Computed values

| Compound | Space group | System | Functional | Remark | Result |
|---|---|---|---|---|---|
| χ-WCo<sub>3</sub> | - | - | PBEsol | - | reflectance at 589 nm 66.80 %; index of refraction at 589 nm 5.470; 589 nm extinction coefficient 4.904; index of refraction at 193 nm 1.005; 193 nm extinction coefficient 2.377 |
| Y<sub>4</sub>InSe<sub>3</sub> | I4/mmm | - | r²SCAN | - | density of states N(E) averaged over approximately E<sub>F</sub> ± 0.2 eV 0.267 states/eV per atom |
| TaCr<sub>2</sub> | Fd-3m | substitutional cadmium impurity at the tantalum site (Cd<sub>Ta</sub>), 1 in 8 | PBEsol | - | energy of substitution 1.70 eV |
| W<sub>8</sub>Cr | I4/mmm | - | vdW-DF-cx | doubtful: it includes the strain energy of another functional's geometry | ΔE<sub>f</sub> 0.04 eV per atom |
| Sc<sub>2</sub>ZnGa | P4/mmm | substitutional lead impurity at the gallium site (Pb<sub>Ga</sub>), 1 in 8 | r²SCAN | - | energy of substitution 0.72 eV |
| AuAgF<sub>5</sub> | C2/c | substitutional zinc impurity at the silver site (Zn<sub>Ag</sub>), 1 in 4 | r²SCAN+D3(BJ) | - | unit cell dimension a 6.441 Å; unit cell dimension b 7.708 Å; lattice parameter c 7.650 Å; average bond length at the dopant site (4 nearest neighbors) 1.980 Å; relative change in volume per atom 2.359 % |
| BaLaS2F | P4/nmm | (100) surface, 8.3 Å film | r²SCAN+SOC | - | theoretical energy band gap 1.86 eV |
| Au<sub>2</sub>Ag<sub>3</sub>Zn<sub>6</sub> | C2/m | (001) surface plane, 10.0 Å film | HSE06 | - | theoretical energy band gap 0.00 eV |